TiBa4P4(210) surface [#218], P (out of Ba5P2) termination above Ba, P, Ba2P (out of Ba5P), Ti, 4 Ba (out of Ba5P) and P, from the bulk band edges by r2SCAN+rVV10 => ionisation energy 3.4 eV
Au3TaTe4 [P-43m], (110) surface, ending in half a plane of Au2Te2 over AuTaTe2, from the bulk band edges by r2SCAN+rVV10 => ionisation energy 4.5 eV
NbGaSr2O6(100) surface [#87], 2 O termination above Sr2GaNbO2, from the bulk band edges by DFT-HSE06 => ionisation energy 7.5 eV
NbP2S8(101) surface [#118], S (out of PS) termination above P, from the bulk band edges by DFT-r2SCAN => ionisation energy 5.8 eV
AlCs3P2(100) surface [#14], Cs termination above Cs and Cs, from the bulk band edges by DFT-HSE06 => ionisation energy 2.1 eV
V2Te2O9(010) surface [#43], O termination above O and V, from the bulk band edges by DFT-HSE06 => ionisation energy 9.3 eV
FeCuCa2O3S(100) surface [#129], FeCuCa2O3S termination above FeCuCa2O3S, from the bulk band edges by DFT-r2SCAN => ionisation energy 3.8 eV
GaCu2LaSr2O7(310) surface [#46], Cu termination above Cu and Sr, from the bulk band edges by DFT-r2SCAN => ionisation energy 4.6 eV
CsOH·2H2O [Pca21], (010) surface, ending in O over H, from the bulk band edges by DFT-r2SCAN => ionisation energy 6.0 eV
γ-indium(III) selenide(10-10) surface [#169], Se termination above In2Se3, from the bulk band edges by DFT-HSE06 => ionisation energy 6.3 eV
sulvanite Cu3NbS4 [P-43m], (100) surface, ending in half a plane of Cu over 2 S, from the bulk band edges by DFT-r2SCAN => ionisation energy 4.8 eV
Sr7GeN6(100) surface [#60], Sr termination above Sr and N, from the bulk band edges by DFT-HSE06 => ionisation energy 2.2 eV